First-principles data

Crystal; Symmetry; System; Theory; Valence band maximum below the vacuum level [eV]
InPbClI2; Cmcm; sheet, 3 layers; HSE; 5.75